First-principles data

La3O4 [P-3m1, trigonal] / PBEsol / magnetic moment per atom: 0.00 Bohr magnetons per atom
HgBF4 [Pmm2] / r2SCAN / magnetic moment per atom: 0.00 Bohr magnetons per atom
La4Fe3O12 [P-1] / r²SCAN+U / magnetic moment per atom: 0.63 Bohr magnetons per atom
SrCuGe2O6 [C2/c, monoclinic] / r²SCAN+rVV10 / magnetic moment per atom: 0.00 Bohr magnetons per atom
PtCd3Zn [P213, cubic] / r²SCAN+rVV10 / magnetic moment per atom: 0.00 Bohr magnetons per atom
AgZnBS3 [C2221, orthorhombic] / r²SCANh / magnetic moment per atom: 0.00 Bohr magnetons per atom
CoMnSe2 [Pna21, orthorhombic] / r2SCAN / magnetic moment per atom: 0.50 Bohr magnetons per atom
V2RhB2 [Cmmm, orthorhombic] / r2SCAN / magnetic moment per atom: 0.00 Bohr magnetons per atom
SmBS3 [Pna21, orthorhombic] / PBE (remark: 4f moments left out) / magnetic moment per atom: 0.00 Bohr magnetons per atom
BaSrHg2O4 [R-3m, rhombohedral] / HSEsol / magnetic moment per atom: 0.00 Bohr magnetons per atom
Na3Sc3Zr2Se10 [C2/m, monoclinic] / r²SCAN+rVV10 / magnetic moment per atom: 0.00 Bohr magnetons per atom
CrN [P63/mmc] / r2SCAN / magnetic moment per atom: 0.00 Bohr magnetons per atom
Ta3W2Ge3B [P63/mcm, hexagonal] / PBE / magnetic moment per atom: 0.00 Bohr magnetons per atom
U3NbSb5 [P63/mcm] / r²SCAN+rVV10 / magnetic moment per atom: 0.36 Bohr magnetons per atom
KFe2F6 [Cmmm, orthorhombic] / r2SCAN / magnetic moment per atom: 0.00 Bohr magnetons per atom
Li2AuO2 [C2/m, monoclinic] / r2SCAN / magnetic moment per atom: 0.00 Bohr magnetons per atom